Relaxed structures from a DFT study of P on S's site in ZnS (F-43m)

They can include metastable forms, forms that only their symmetry keeps from distorting, and reference structures, such as a clean host or a free molecule. Many lattices were held, and may come from another functional. Learned potentials proposed many of the starting structures, and made any amorphous part.

A supercell with the defect (1 P, 31 S and 32 Zn atoms, net moment 1 μB), relaxed in r2SCAN:
64
Lattice="0 10.7803 0 -10.7803 0 0 0 0 10.7803" pbc="T T T"
Zn -10.776 0.016 0.008
Zn -5.389 -0.001 0.001
Zn -2.679 2.7 0.008
Zn -2.696 8.087 0.001
S -9.417 1.361 1.337
S -6.736 4.047 1.335
S -1.335 4.059 1.337
S -9.429 6.74 1.336
S -4.038 6.745 1.344
S -6.731 9.437 1.343
S -4.028 1.352 1.363
S -1.344 9.449 1.364
Zn -8.091 0.003 2.692
Zn -5.399 2.702 2.697
Zn -0.007 2.688 2.724
Zn -8.08 5.396 2.69
Zn -2.692 5.385 2.692
Zn -10.774 8.078 2.698
Zn -5.4 8.076 2.691
Zn -2.737 10.741 2.734
S -6.738 1.349 4.04
S -9.413 4.063 4.037
S -4.075 4.076 4.034
S -6.736 6.74 4.04
S -1.347 6.739 4.041
S -9.4 9.401 4.034
P -1.319 1.376 4.055
S -4.065 9.411 4.066
Zn -2.741 2.67 5.327
Zn -0.025 10.735 5.328
Zn -5.402 0.006 5.405
Zn -8.094 2.694 5.388
Zn -5.406 5.397 5.399
Zn -0.002 5.382 5.388
Zn -8.079 8.07 5.399
Zn -2.69 8.075 5.405
S -9.446 1.332 6.717
S -4.058 1.354 6.747
S -6.742 4.041 6.741
S -1.363 4.029 6.715
S -9.435 6.733 6.741
S -4.045 6.735 6.746
S -6.741 9.43 6.746
S -1.341 9.418 6.747
Zn -2.691 0.004 8.073
Zn -5.394 2.697 8.089
Zn -0.007 2.689 8.067
Zn -8.088 5.388 8.087
Zn -2.697 5.381 8.083
Zn -10.779 8.082 8.089
Zn -5.389 8.087 8.092
Zn -8.094 10.779 8.084
S -6.736 1.349 9.431
S -1.346 1.35 9.428
S -9.437 4.039 9.418
S -4.038 4.04 9.436
S -6.736 6.74 9.431
S -1.347 6.74 9.431
S -9.436 9.438 9.437
S -4.034 9.442 9.434
Zn -8.088 2.696 10.775
Zn -5.388 5.391 10.779
Zn 0.001 5.388 10.775
Zn -8.085 8.088 10.779

A supercell with the defect (1 P, 31 S and 32 Zn atoms, net moment 1 μB), relaxed in PBEsol:
64
Lattice="0 10.7803 0 -10.7803 0 0 0 0 10.7803" pbc="T T T"
Zn -0.009 0.007 0.015
Zn -2.689 2.687 0.015
S -6.739 4.042 1.338
S -9.434 6.737 1.338
S -4.044 6.737 1.338
S -6.739 9.432 1.338
S -4.045 1.338 1.352
S -9.433 1.355 1.352
S -1.34 4.043 1.351
S -1.358 9.431 1.352
Zn -8.088 -0.001 2.691
Zn -5.391 2.694 2.691
Zn -8.075 5.401 2.685
Zn -2.696 5.388 2.691
Zn -5.403 8.073 2.685
Zn -0.002 8.085 2.691
Zn -10.776 2.701 2.753
Zn -2.704 10.773 2.754
S -6.739 1.346 4.041
P -1.348 1.347 4.042
S -9.405 4.071 4.046
S -4.073 4.07 4.036
S -6.739 6.737 4.041
S -1.349 6.736 4.041
S -9.405 9.403 4.037
S -4.073 9.403 4.047
Zn -2.704 2.7 5.33
Zn -10.776 10.772 5.33
Zn -5.392 -0.001 5.392
Zn -8.087 2.694 5.392
Zn -5.403 5.401 5.398
Zn -0.002 5.389 5.391
Zn -8.075 8.072 5.398
Zn -2.696 8.084 5.392
S -9.433 1.338 6.731
S -4.046 1.355 6.732
S -6.739 4.041 6.745
S -1.357 4.042 6.731
S -9.434 6.737 6.745
S -4.044 6.736 6.745
S -6.74 9.432 6.745
S -1.34 9.43 6.732
Zn -2.689 0.006 8.067
Zn -5.388 2.694 8.085
Zn -0.009 2.687 8.068
Zn -8.09 5.386 8.089
Zn -2.697 5.385 8.085
Zn -5.389 8.087 8.089
Zn -0.001 8.087 8.085
Zn -8.091 10.779 8.085
S -6.739 1.346 9.432
S -1.349 1.346 9.431
S -9.441 4.035 9.427
S -4.037 4.034 9.436
S -6.739 6.736 9.431
S -1.349 6.736 9.432
S -9.442 9.439 9.436
S -4.037 9.439 9.427
Zn -8.09 2.695 10.778
Zn -5.388 5.386 10.774
Zn -0.001 5.386 10.778
Zn -8.09 8.087 10.774
Zn -2.697 8.088 10.778
Zn -5.388 10.779 10.778

A supercell with the defect (1 P, 31 S and 32 Zn atoms, net moment 1 μB), relaxed in RPBE:
64
Lattice="0 10.7803 0 -10.7803 0 0 0 0 10.7803" pbc="T T T"
Zn -0.011 0.009 0.02
Zn -2.687 2.685 0.02
S -6.74 4.041 1.335
S -9.435 6.736 1.335
S -4.043 6.738 1.335
S -6.738 9.433 1.335
S -4.041 1.335 1.357
S -9.437 1.359 1.357
S -1.337 4.04 1.356
S -1.361 9.435 1.358
Zn -8.086 0.001 2.688
Zn -5.393 2.692 2.688
Zn -8.073 5.403 2.68
Zn -2.695 5.39 2.688
Zn -5.405 8.071 2.681
Zn -0.003 8.083 2.689
Zn -10.769 2.708 2.766
Zn -2.711 10.766 2.768
S -6.739 1.346 4.041
P -1.348 1.347 4.042
S -4.08 4.077 4.031
S -6.739 6.737 4.041
S -1.349 6.737 4.041
S -9.399 9.396 4.031
S -9.398 4.077 4.052
S -4.08 9.396 4.053
Zn -2.711 2.707 5.316
Zn -10.769 10.765 5.317
Zn -5.393 0.001 5.395
Zn -8.086 2.692 5.394
Zn -5.406 5.403 5.403
Zn -0.003 5.39 5.394
Zn -8.073 8.07 5.403
Zn -2.695 8.083 5.395
S -9.437 1.334 6.726
S -4.042 1.358 6.726
S -6.738 4.04 6.748
S -1.361 4.038 6.725
S -9.436 6.737 6.748
S -4.043 6.735 6.748
S -6.74 9.433 6.748
S -1.337 9.434 6.727
Zn -8.094 0 8.086
Zn -2.687 0.008 8.064
Zn -5.385 2.693 8.086
Zn -0.011 2.684 8.063
Zn -8.091 5.385 8.091
Zn -2.696 5.382 8.086
Zn -5.388 8.088 8.091
Zn -0.002 8.09 8.087
S -6.739 1.346 9.432
S -1.349 1.346 9.432
S -9.445 4.031 9.423
S -4.034 4.031 9.439
S -6.739 6.736 9.431
S -1.35 6.737 9.432
S -9.445 9.442 9.44
S -4.034 9.442 9.424
Zn -5.385 0 10.777
Zn -8.094 2.694 10.777
Zn -5.387 5.385 10.772
Zn -0.002 5.383 10.777
Zn -8.09 8.088 10.772
Zn -2.696 8.091 10.778
